DFT results

* adsorbed CF₃CO on Ir(100): RPBE//rev-vdW-DF2 (remark: the same calculation in rev-vdW-DF2 missed its lab check) E_form using H₂O, CH₄, HF and H₂ gases as references 4.68 eV
* TaCp(CO)3 adsorbed on N-terminated ε-TaN(10-11): r2SCAN+rVV10//rev-vdW-DF2 (remark: the same calculation in rev-vdW-DF2 missed its lab check; some starts fell apart, so it may be short-lived) energy of formation from Ta(s), CH₄(g), H₂O(g) and H₂(g) 6.94 eV
* interstitial N₂ in amorphous Ga-Zn-O (Ga:Zn = 1:2), at a site beside a void where it rests at charge 0 as an N2 molecule, with N bonded to Zn at 2.33 Å, and N bonded to no metal, Fermi level at the conduction band minimum, against N2 gas: DD-PBE0 (remark: a learned potential made the glass; not checked against measurements; without dispersion; one site in one model) E_f (q = 0) 0.49 eV
* CH₂CCHC(CH₂)O surface species on a NiAl(100) slab with aluminum termination: optB88-vdW//rev-vdW-DF2 (remark: the same calculation in rev-vdW-DF2 missed its lab check) reaction energy to form it from the gases CH₄, H₂O and H₂ 2.87 eV